DFT results

HSE06 predicts that the carbon interstitial (C_i) in the vicinity of the SiO2–4H-SiC(11-20) interface (0.9 Å into the 4H-SiC from interface 1, bonded to 1 C + 2 Si at charge +2, bonded to 1 C + 3 Si at charge -2) (remark: one site in one model; the defect moves or rebonds away from this site; this method missed its lab check) has an isotropic C-13 hyperfine coupling of the atom with the most spin (charge state +1) of 49.3 MHz.

ωB97M-V/C-PCM//B3LYP-D4 predicts that the aqueous reaction of HF with Si(NH2)3–NHSiH3 (a molecular model of silicon nitride) to cleave the Si–N linkage (3 further explicit waters, etchant at 1 mol/L, associative path) (remark: this method missed its lab check; in ωB97M-V/SMD it lies below a neighboring minimum, so is no barrier from that side) has a Gibbs energy of the second transition state relative to the separated reactants (H transfer, 25 °C) of 10.9 kJ/mol and a Gibbs energy of the fourth transition state relative to the separated reactants (Si-N breaks, 25 °C) of -2.0 kJ/mol.

rev-vdW-DF2 gives adsorbed layer of H atoms on Al-terminated Al3Ti(110) (1.4 nm² cell) (remark: not checked against measurements) a mean formation energy per adsorbate (15.0 per nm², against H2(g)) of -0.10 eV, a mean formation energy per adsorbate (17.1 per nm², against H2(g)) of -0.11 eV and a mean formation energy per adsorbate (21.4 per nm², against H2(g)) of -0.09 eV.

RPBE//rev-vdW-DF2 gives Mo(NH2)F3* → Mo(NH2)F2* + F* on the Mo/N-terminated β-Mo2N(001) surface (remark: an earlier saddle may be higher) an activation barrier from the adsorbed reactant of 0.78 eV.